{"formula": "Ga3B3As4Sb2", "sg": "P3m1", "xc": "MACE-MPA-0 (machine-learned potential)", "volume per atom [Å^3/atom]": 20.1}
{"formula": "C2H10N2OSe3W", "sg": "P21/c", "xc": "r²SCAN+D3(BJ)", "volume per atom [Å^3/atom]": 12.2}
{"formula": "Ru5W2", "sg": "R-3m", "case": "(0001) in-plane biaxial strain of +2.4%", "xc": "DFT (PBEsol)", "volume per atom [Å^3/atom]": 14.6}
{"formula": "O2BrF", "sg": "Cc", "case": "at 3 GPa", "xc": "vdW-DF-cx", "volume per atom [Å^3/atom]": 13.3}
{"formula": "Al2LaLuO6", "sg": "P4/mmm", "xc": "r2SCAN meta-GGA", "volume per atom [Å^3/atom]": 10.3}
{"formula": "Al2Ir3Sr", "sg": "P6/mmm", "xc": "DFT (PBEsol)", "volume per atom [Å^3/atom]": 17.4}
{"formula": "Pb2Hg2S3Te", "sg": "Pmmm", "xc": "r2SCAN meta-GGA", "volume per atom [Å^3/atom]": 25.7}
{"formula": "CoNi2Ga", "sg": "P4/mmm", "xc": "DFT (PBEsol)", "volume per atom [Å^3/atom]": 11.0}